First-principles data

optB88-vdW//rev-vdW-DF2 run on elementary step *NH3 → *NH2 + *H over Sc/Si-terminated ScSi(010) (lattice parameters ordered c < a < b) (remark: the same calculation in rev-vdW-DF2 missed its lab check) finished: activation energy (Ea) relative to the adsorbed reactant state = 1.07 eV, ETS relative to the gas-phase reactant = 0.02 eV
RPBE//rev-vdW-DF2 run on reaction Co(EtCp)2* → Co(EtCp)* + (EtCp)* on Si-terminated CoSi2(111) precovered with 8.1 H per nm², A = 1.49 nm² (remark: the layer has a lower arrangement that the search missed; the saddle is mainly another motion than the bond's breaking) finished: activation energy (Ea) relative to the adsorbed reactant state = 1.63 eV
rev-vdW-DF2 run on Ta(CH3O)2(NH2)* → Ta(CH3O)2(NH)* + H* on the N-terminated ε-TaN(10-11) surface (remark: this method missed its lab check; the barrier may be too low, as DFT didn't follow the whole path) finished: activation energy (Ea) relative to the adsorbed reactant state = 0.59 eV
optB88-vdW//rev-vdW-DF2 run on dissociation of adsorbed HCHO to adsorbed CH2 and O on Ru(0001) with 2.5 preadsorbed acetylacetonate ligands per nm², 1.59 nm² cell, acac: acetylacetonate (remark: the same calculation in rev-vdW-DF2 missed its lab check on clean surfaces' barriers; the barrier may be too high, as the path starts above the reactants' lowest state) finished: activation energy (Ea) relative to the adsorbed reactant state = 1.04 eV, reverse reaction barrier with respect to separately adsorbed products = 2.00 eV
RPBE//rev-vdW-DF2 run on MoCl4* → MoCl3* + Cl* on Mo(110) precovered with 14.3 Al/nm², A = 1.12 nm² (remark: it may split as it lands; further bonds break past the saddle) finished: activation energy (Ea) relative to the adsorbed reactant state = 0.42 eV
RPBE//rev-vdW-DF2 run on reaction Ru(acac)2(CO)2* → Ru(CH3C(O)CC(CH3)O)(acac)(CO)2* + H* on Al-terminated RuAl(100) precovered with 11.2 H per nm², 1.61 nm² cell, acac: acetylacetonate (remark: the barrier may be far too high, as the path may not begin at the reactant's lowest pose) finished: activation energy (Ea) relative to the adsorbed reactant state = 1.89 eV, change in apparent activation energy relative to the clean surface, both measured from the gas phase = 0.20 eV
optB88-vdW//rev-vdW-DF2 run on the reaction AlH2F* → AlH2* + F* on Al-terminated Ni2Al3(10-11) (remark: the same calculation in rev-vdW-DF2 missed its lab check) finished: activation energy (Ea) relative to the adsorbed reactant state = 0.43 eV, ETS relative to the gas-phase reactant = -1.90 eV
optB88-vdW//rev-vdW-DF2 run on scission of surface-bound CCHCHCC into surface-bound CCHCHC and a carbon adatom on Rh(100) (remark: the same calculation in rev-vdW-DF2 missed its lab check) finished: activation energy (Ea) relative to the adsorbed reactant state = 0.99 eV
RPBE//rev-vdW-DF2 run on surface reaction CH3CH2CH2CH* → CH3CH2CH2C* + H* over η2-CuAl(001) (Al/Cu termination, b < c < a setting) finished: activation energy (Ea) relative to the adsorbed reactant state = 1.83 eV
rev-vdW-DF2 run on *CH3N(CH3)CH(O)CHN(CH3)CH3 → *CH3N(CH2)CHCH(O)N(CH3)CH3 + *H over Co(0001) (remark: this method missed its lab check) finished: activation energy (Ea) relative to the adsorbed reactant state = 0.77 eV
r2SCAN+rVV10//rev-vdW-DF2 run on elementary step CH3N* + * → CH3* + N* on NiAl(100) with Al termination (remark: the same calculation in rev-vdW-DF2 missed its lab check) finished: activation energy (Ea) relative to the adsorbed reactant state = 1.67 eV
optB88-vdW//rev-vdW-DF2 run on reaction Hf(CH3O)(MeCp)2(CH2)* → Hf(CH3O)(MeCp)2* + CH2* on Hf/N-terminated HfN(100) (remark: the same calculation in rev-vdW-DF2 missed its lab check; only an estimate, as no saddle converged) finished: activation energy (Ea) relative to the adsorbed reactant state = 1.35 eV
rev-vdW-DF2 run on reaction Ti(N(CH3)2)2Cl2* → Ti(N(CH3)2)2Cl* + Cl* on Al-terminated Al3Ti(110) precovered with 17.1 H per nm², A = 1.4 nm² (remark: this method missed its lab check on clean surfaces' barriers; the layer rearranges into a higher form than its reference, and a lower one may exist; the barrier may be far too high, as the path may not begin at the reactant's lowest pose; the search may have missed a lower arrangement of the layer) finished: activation energy (Ea) relative to the adsorbed reactant state = 0.56 eV
RPBE//rev-vdW-DF2 run on SiH3Cl* → SiH2Cl* + H* on F-precovered, Si-terminated TaSi2(10-12) (15.7 F/nm²), A = 1.53 nm² (remark: the surface itself rearranges; the layer rearranges into a lower form than its reference; an adsorbed state may be short-lived; it may split as it lands; the layer has a lower arrangement that the search missed; counts from the reactant's rearranged layer; the top may be too high, as its layer is in a higher form than the reactant's; the search may have missed a lower arrangement of the layer; may include a further rebuilding of the surface; the saddle is mainly another motion than the bond's breaking; the reactant is unbound in this method, so this means little) finished: activation energy (Ea) relative to the adsorbed reactant state = 1.40 eV
RPBE//rev-vdW-DF2 run on the reaction SiH3N(CH3)2* → N(CH3)2* + SiH3* on Si-terminated tetragonal WSi2(112) precovered with 12.9 O per nm², 1.24 nm² cell (remark: the surface itself rearranges; may include a further rebuilding of the surface) finished: activation energy (Ea) relative to the adsorbed reactant state = 1.87 eV, ETS relative to the gas-phase reactant = 1.73 eV
optB88-vdW//rev-vdW-DF2 run on reaction ZrCpCl* → Zr(Cp)* + Cl* on Si-terminated ZrSi2(021) (axes c < a < b) (remark: the same calculation in rev-vdW-DF2 missed its lab check) finished: activation energy (Ea) relative to the adsorbed reactant state = 0.67 eV
RPBE//rev-vdW-DF2 run on the reaction SiH2I2* → SiH2I* + I* on Si-terminated NbSi2(10-12) precovered with 7.8 CH3 per nm², 1.53 nm² cell (remark: the surface itself rearranges; an adsorbed state may be short-lived; it may split as it lands; the saddle has no imaginary mode on a rigid slab; the layer rearranges into a higher form than its reference, and a lower one may exist; may include a further rebuilding of the surface; an earlier saddle may be higher; the reactant is unbound in this method, so this means little) finished: activation energy (Ea) relative to the adsorbed reactant state = 2.14 eV
optB88-vdW//rev-vdW-DF2 run on dissociation of Ti(cyclo[CCHCHCHCH])Cl3* into TiCl3* and cyclo[CCHCHCHCH]* on Si/Ti-terminated Ti5Si3(0001) (remark: the same calculation in rev-vdW-DF2 missed its lab check; a bond is so stretched that an adsorbate may be little more than its pieces; the program warned about an electronic state) finished: activation energy (Ea) relative to the adsorbed reactant state = 0.31 eV
rev-vdW-DF2 run on the reaction RuCl2(CO)3* → RuCl2(CO)2* + CO* on Ru/Si-terminated CsCl-type RuSi(110) precovered with 16.5 Ru per nm², 0.97 nm² cell (remark: this method missed its lab check on clean surfaces' barriers; the program warned about an electronic state; an adsorbed state may be short-lived; it may split as it lands; the surface itself rearranges) finished: activation energy (Ea) relative to the adsorbed reactant state = 0.37 eV
optB88-vdW//rev-vdW-DF2 run on the reaction SiH3N(CH3)2* → SiH2N(CH3)2* + H* on Si-terminated PtSi(011) (axes b < a < c) precovered with 15.8 Si per nm², 1.58 nm² cell (remark: the same calculation in rev-vdW-DF2 missed its lab check on clean surfaces' barriers; the surface itself rearranges; the search may have missed a lower arrangement of the layer) finished: activation energy (Ea) relative to the adsorbed reactant state = 0.80 eV, ETS relative to the gas-phase reactant = -0.40 eV
r2SCAN+rVV10//rev-vdW-DF2 run on CuI dissociation (CuI* → Cu* + I*) on Al-terminated θ-CuAl2(001) carrying 3.4 preadsorbed CH3CH(CH2)CH3 per square nanometre, A = 1.46 nm² (remark: the same calculation in rev-vdW-DF2 missed its lab check on clean surfaces' barriers; the surface itself rearranges; DFT didn't follow the whole path) finished: activation energy (Ea) relative to the adsorbed reactant state = 0.23 eV, reverse reaction barrier with respect to separately adsorbed products = 0.53 eV, ETS relative to the gas-phase reactant = -3.43 eV, change in apparent activation energy relative to the clean surface, both measured from the gas phase = -0.04 eV
r2SCAN+rVV10//rev-vdW-DF2 run on dissociation of adsorbed Si3H8 into adsorbed SiH3SiH2 and SiH3 on the Si-terminated (112) surface of tetragonal MoSi2 carrying 8.1 Cl atoms per nm², A = 1.24 nm² (remark: the same calculation in rev-vdW-DF2 missed its lab check on clean surfaces' barriers; the surface itself rearranges; the layer has a lower arrangement that the search missed; the layer rearranges into a higher form than its reference, and a lower one may exist; may include a further rebuilding of the surface; DFT didn't follow the whole path) finished: activation energy (Ea) relative to the adsorbed reactant state = 2.94 eV
optB88-vdW//rev-vdW-DF2 run on reaction Ir(cod)(Cp)* → Ir(Cp)* + cod* on Ir(111) precovered with 7.4 O per nm², 1.61 nm² cell, cod: 1,5-cyclooctadiene (remark: the same calculation in rev-vdW-DF2 missed its lab check on clean surfaces' barriers; DFT didn't follow the whole path) finished: activation energy (Ea) relative to the adsorbed reactant state = 1.22 eV
r2SCAN+rVV10//rev-vdW-DF2 run on the reaction Al(CH3)2F* → Al(CH3)F* + CH3* on Al-terminated D023-ZrAl3(110) (remark: the same calculation in rev-vdW-DF2 missed its lab check; the top lies below the separated reactants or products) finished: activation energy (Ea) relative to the adsorbed reactant state = 0.03 eV, ETS relative to the gas-phase reactant = -1.76 eV